crystal	symmetry	case	expt.	functional	remark	result
W3Ge4	I4/mmm	-	-	GGA-PBEsol	-	bulk modulus 209 GPa
Ga2RhMg3	Immm	-	-	GGA-PBEsol	-	density of states within about 0.2 eV of the Fermi level 0.465 states/eV per atom; shear modulus (Hill average) 25.29 GPa; Young's modulus (Hill average) 67.84 GPa; Poisson's ratio (Hill average) 0.341; longitudinal speed of sound in a polycrystal 4.619 km/s; transverse speed of sound in a polycrystal 2.268 km/s
ZnGaInO4	R3m	-2% uniaxial strain parallel to [0001]	-	r²SCAN	doubtful	lattice thermal conductivity along the c axis at 300 K 17.19 W/(m K)
MgY3C	Pm-3m	-	-	MACE-MPA-0 (machine-learned potential)	-	volume 24.5 Å³/atom
Ga2In3As2Sb3	R3m	-	-	r2SCAN+SOC	doubtful: it includes the strain energy of another functional's geometry	energy of formation -0.28 eV/atom
ReSnS3Se	P3m1	-	-	HSE06+D3(BJ)	-	calculated band gap 0.00 eV
FeF4	Cmmm	-0.75% uniaxial strain parallel to [100]	-	PBEsol+DMFT	not the ground state	calculated band gap 1.48 eV
B4P3N	Imm2	+2% equibiaxial strain in (010)	-	evGW@r2SCAN	-	calculated band gap 1.15 eV
MnSr2O3	Immm	-	-	HSE	-	volume 14.7 Å³/atom
Cr2Ir	Fd-3m	-	-	PET-OMat-S (machine-learned potential)	without LO-TO splitting	top optical phonon 291 cm-1
SrCO3	R3m	-	SrCO3 (strontianite, Pnma): formation enthalpy = -1218 kJ/mol (298 K)	LDA	doubtful: it includes the strain energy of another functional's geometry	energy of formation -2.56 eV/atom
ZnSiO3 ilmenite	-	-	-	HSEsol	-	calculated smallest direct gap 6.087 eV